Crystal, Symmetry, Case, Functional, Computed energy gap [eV], lab value
calcium peroxide, "Pa-3, #205", -, DFT (PBEsol), 3.4, -
Ca2ZnNSb, "P2_1/m, #11", lattice parameters set to Sr2ZnNSb values, DFT (PBEsol), 0.4, -
Ag2Au6BiSb, "C2, #5", -, HSE06 hybrid DFT, 0.0, -
Hf2Ir2CoNiAl2, "P-4m2, #115", +2% axial strain in the [100] direction, PBEsol+DMFT, 0.0, -
SrCu4Sn2, "I4/mcm, #140", ε_biax = +2.4% in the (001) plane, HSE12s, 0.0, -
NiCu2Sn4, "R-3m, #166", "biaxially strained by -4.5% in the (0001) plane, cell otherwise fixed", r2SCAN meta-GGA, 0.0, -
C22H12S2, "P2_1, #4", -, HSE06+D3(BJ), 2.1, -
YCoZn4, F-43m, at 5 GPa, optPBE-vdW, 0.2, -
WTiSi3C5, "P3m1, #156", -, GAM, 0.0, -
BaCaAg2Te2F2, "P4mm, #99", lattice parameters set to BaSrAg2Te2F2 values, DFT-LDA, 1.3, -
Hf4Pt4InGaSb2, I-4, -, DFT (PBEsol), 0.9, -
In3GaTe2Se2, "R3m, #160", ε_biax = +2.4% in the (0001) plane, HSE06+D3, 0.4, -
rhombohedral sulfur, -, -, r2SCAN+D3(BJ), 2.2, "S (orthorhombic, Fddd): band gap 2.6 eV"
CrNiF6, "R-3, #148", ε_biax = -3% in the (0001) plane, r2SCAN+rVV10, 0.3, -
AgCu5, "P-62m, #189", -, HISS, 0.0, -
LaLuAl2O6, "P4/mmm, #123", -, HSE06 hybrid DFT, 4.7, -